Simulation summary

Calculations on Sc10RuRhPd6CuHg (P4mm) with r2SCAN yield a bulk modulus B0 of 119 GPa.
With r2SCAN, we obtain for CaAl2ThO6 (P21/m) a bulk modulus B0 of 196 GPa.
With r2SCAN, we obtain for Ag3Bi4O12 (Im-3) a bulk modulus B0 of 131 GPa.
With r2SCAN, we obtain for Mg4InGa7Te16 (P1) a bulk modulus B0 of 29 GPa.
Calculations on Pt2Zn (I4/mmm) with r2SCAN yield a bulk modulus B0 of 222 GPa.
With r2SCAN, we obtain for Ba3O2(O2) (P4/nmm) a bulk modulus B0 of 72 GPa.
Calculations on Sr4InO5 (I4) with r2SCAN yield a bulk modulus B0 of 90 GPa.
Calculations on ordered AlSe0.5S0.5 (R3m) with r2SCAN yield a bulk modulus B0 of 23 GPa.
With r2SCAN, we obtain for Zr5Sn3N (P63/mcm) a bulk modulus B0 of 127 GPa.
With r²SCAN+rVV10, we obtain for ordered Mg0.25Zn0.75Se (I-42m) a bulk modulus B0 of 63 GPa.
Calculations on Ba3SiO5 (I4/mcm) with r2SCAN yield a bulk modulus B0 of 83 GPa.
With r2SCAN, we obtain for Ir5Pt2 (R-3m) a bulk modulus B0 of 341 GPa.
Calculations on Mg2Ta2Mo3Si2N10 (C2/m) with r2SCAN yield a bulk modulus B0 of 140 GPa.
With r2SCAN, we obtain for Sc2Hf3Ge4 (Pnma) a bulk modulus B0 of 114 GPa.
Calculations on RhPO4 (Pnma) with r2SCAN yield a bulk modulus B0 of 109 GPa.
Calculations on Sr6Bi2Se3 (C2/m) with r2SCAN yield a bulk modulus B0 of 28 GPa.
Calculations on CuPdTe (P4/nmm) with PBEsol yield a bulk modulus B0 of 120 GPa.
Calculations on MgCdSn2P4 (I-4) with r²SCAN+rVV10 yield a bulk modulus B0 of 66 GPa.
Calculations on La3GeTe2 (Immm) with r²SCAN+D4 yield a bulk modulus B0 of 58 GPa.
With r2SCAN, we obtain for Cs3ScAs2 (Ibam) a bulk modulus B0 of 16 GPa.
Calculations on InBi (P4/nmm) with r²SCAN+rVV10 yield a bulk modulus B0 of 36 GPa.
Calculations on Bi2TeS2 (Pnma) with r²SCAN+D4 yield a bulk modulus B0 of 31 GPa.
With r²SCAN+U, we obtain for Ni2MoO6 (P321) a bulk modulus B0 of 177 GPa.
With r2SCAN, we obtain for LaW4Mo2N9 (Amm2) a bulk modulus B0 of 229 GPa.
With r2SCAN, we obtain for CaNiAs2 (Cmcm) a bulk modulus B0 of 85 GPa.
With r²SCAN+rVV10, we obtain for Cu2SnTe3 (Imm2) a bulk modulus B0 of 55 GPa.
With r2SCAN, we obtain for Li2GaAlO4 (R-3m) a bulk modulus B0 of 148 GPa.
Calculations on Pt11Ge6 (P-4m2) with PBEsol yield a bulk modulus B0 of 183 GPa.
With r2SCAN, we obtain for Sc7Ge2S6 (Fm-3m) a bulk modulus B0 of 84 GPa.
Calculations on FeCoGa6 (Cmmm) with r2SCAN yield a bulk modulus B0 of 113 GPa.
Calculations on Dy2O2(CN2) (P-3m1) with r2SCAN yield a bulk modulus B0 of 135 GPa.
Calculations on TlIO3 (R3m) with r2SCAN yield a bulk modulus B0 of 27 GPa.